Computed values

[DFT (PBE)] Ti3CN2 [P-3m1], +1% biaxial strain in the (0001) plane: unit-cell edge length a = 3.054 Å, lattice constant c = 7.363 Å, mass per unit volume = 5.125 g/cm³, mean distance to the closest neighbouring atom = 2.137 Å, min. C–1NN distance = 2.142 Å, maximum first-shell bond length around carbon = 2.142 Å